Within r2SCAN, Ac2Ti3O9 (actinium titanium oxide) [P-3m1, no. 164] is found to have a density of 6.82 g cm⁻³, an energy above the lowest-energy combination of other phases of 39 meV atom⁻¹ and a cohesive energy E_c of 6.87 eV/atom.

D024 ZrPt3 [P63/mmc] was studied in r2SCAN, where its density equals 17.25 g cm⁻³, its energy above the lowest-energy combination of other phases equals -140 meV atom⁻¹, its cohesive energy E_c equals 6.80 eV/atom and its electronic DOS g(E_F) equals 0.11 per eV per atom.

Within r2SCAN, BaNb2O3 [I4/mmm] is found to have a density of 6.89 g cm⁻³, a cohesive energy E_c of 6.42 eV/atom and an electronic DOS g(E_F) of 0.345 per eV per atom.

Within r²SCAN+rVV10, ordered Ge0.2Si0.8C [I-4, no. 82] is found to have a density of 3.84 g cm⁻³, an energy above the lowest-energy combination of other phases of 68 meV atom⁻¹ and a cohesive energy E_c of 6.38 eV/atom.

ordered Zr1.5Ti1.5W2Se8.5S1.5 [P3, no. 143] was studied in r²SCAN+rVV10, where its density equals 6.25 g cm⁻³, its cohesive energy E_c equals 5.17 eV/atom and its electronic DOS g(E_F) equals 0.059 per eV per atom.

Within r²SCAN+rVV10, BaCaSi2N4 [P21/c] is found to have a density of 4.35 g cm⁻³, an energy above the lowest-energy combination of other phases of 43 meV atom⁻¹ and a cohesive energy E_c of 5.59 eV/atom.

Within r2SCAN, ordered Sn0.5Ge0.5F3 [R-3, no. 148] is found to have a density of 4.11 g cm⁻³ and a cohesive energy E_c of 4.00 eV/atom.

Nd2PdO4 (neodymium palladium oxide) [I4/mmm, no. 139] was studied in r2SCAN, where its density equals 7.68 g cm⁻³ and its energy above the lowest-energy combination of other phases equals 55 meV atom⁻¹. Measurements on Nd2PdO4 (I4/mmm) find a density of 7.654 g/cm³ (X-ray density, X-ray powder diffraction).

Within r2SCAN, tricalcium dinitride [C2/m, no. 12] is found to have a density of 2.88 g cm⁻³, an energy above the lowest-energy combination of other phases of 39 meV atom⁻¹ and a cohesive energy E_c of 4.09 eV/atom. Measurements on Ca3N2 (hexagonal) find a density of 2.63 g/cm³ (290 K).

CoRhGe2 (cobalt rhodium germanide) [C2/m, no. 12] was studied in r2SCAN, where its density equals 8.92 g cm⁻³, its energy above the lowest-energy combination of other phases equals 44 meV atom⁻¹, its cohesive energy E_c equals 4.77 eV/atom and its electronic DOS g(E_F) equals 0.36 per eV per atom.

Within r²SCAN+U+rVV10, nickelous nitrate [P-1, no. 2] is found to have a density of 3.15 g cm⁻³ and an energy above the lowest-energy combination of other phases of 30 meV atom⁻¹.

TlYW2O8 (thallium yttrium tungsten oxide) [C2/c, no. 15] was studied in r²SCAN+rVV10, where its density equals 8.31 g cm⁻³, its energy above the lowest-energy combination of other phases equals -47 meV atom⁻¹ and its cohesive energy E_c equals 6.49 eV/atom.

Y4ZrAlSi2 [C2/m] (no spin) was studied in r2SCAN, where its density equals 4.52 g cm⁻³, its cohesive energy E_c equals 5.02 eV/atom and its electronic DOS g(E_F) equals 0.728 per eV per atom.

LiInN (lithium indium nitride) [P-6m2, no. 187] was studied in r2SCAN, where its density equals 5.66 g cm⁻³, its energy above the lowest-energy combination of other phases equals 62 meV atom⁻¹ and its cohesive energy E_c equals 3.22 eV/atom.

PrNb2Al20 [Fd-3m] was studied in r2SCAN, where its density equals 3.62 g cm⁻³ and its electronic DOS g(E_F) equals 0.315 per eV per atom.

Within r²SCAN+rVV10, CsLaTe2 (cesium lanthanum telluride) [Pmmn, no. 59] is found to have a density of 5.13 g cm⁻³, an energy above the lowest-energy combination of other phases of 63 meV atom⁻¹ and a cohesive energy E_c of 4.20 eV/atom.

Mg3Pd4Si (magnesium palladium silicide) [P4/mmm, no. 123] was studied in r2SCAN, where its density equals 7.16 g cm⁻³, its energy above the lowest-energy combination of other phases equals 66 meV atom⁻¹, its cohesive energy E_c equals 3.91 eV/atom and its electronic DOS g(E_F) equals 0.34 per eV per atom.

Within r²SCAN+rVV10, Ca3Mg2As3 (calcium magnesium arsenide) [P6_3/mcm, no. 193] is found to have a density of 3.52 g cm⁻³, an energy above the lowest-energy combination of other phases of 205 meV atom⁻¹, a cohesive energy E_c of 3.42 eV/atom and an electronic DOS g(E_F) of 0.10 per eV per atom.

Within r2SCAN, Fe5InMnScSn5 [Cmmm, no. 65] is found to have a density of 8.00 g cm⁻³, an energy above the lowest-energy combination of other phases of 26 meV atom⁻¹, a cohesive energy E_c of 3.89 eV/atom and an electronic DOS g(E_F) of 0.38 per eV per atom.

K4Cu3NiS5 (potassium copper nickel sulfide) [Pm, no. 6] was studied in r2SCAN, where its density equals 2.55 g cm⁻³, its energy above the lowest-energy combination of other phases equals 56 meV atom⁻¹, its cohesive energy E_c equals 3.48 eV/atom and its electronic DOS g(E_F) equals 0.26 per eV per atom.

Co5Ni [P-62m] was studied in r2SCAN, where its density equals 9.23 g cm⁻³, its energy above the lowest-energy combination of other phases equals 23 meV atom⁻¹, its cohesive energy E_c equals 4.71 eV/atom and its electronic DOS g(E_F) equals 0.84 per eV per atom.

Al7BO28TiV7 [P1, no. 1] was studied in HSE06, where its density equals 3.56 g cm⁻³ and its energy above the lowest-energy combination of other phases equals 90 meV atom⁻¹.

Within r²SCAN+U, K2Ni7O14 (potassium nickel oxide) [P-1, no. 2] is found to have a density of 3.87 g cm⁻³ and an energy above the lowest-energy combination of other phases of 32 meV atom⁻¹.

B36N36Ni [P3m1, no. 156] was studied in r²SCAN+rVV10, where its density equals 2.42 g cm⁻³, its energy above the lowest-energy combination of other phases equals 48 meV atom⁻¹ and its cohesive energy E_c equals 6.88 eV/atom.